First-principles data

LiBaTeF in P4/nmm by HSE => volume per atom 24.7 Å³ per atom